Computed values

When individual Ag atom on a free-standing 1H-TaS2 monolayer in which O occupies one S site of the upper S plane (at the transition state for passing through) is calculated with rev-vdW-DF2, the minimum Ag–O separation is 2.40 Å.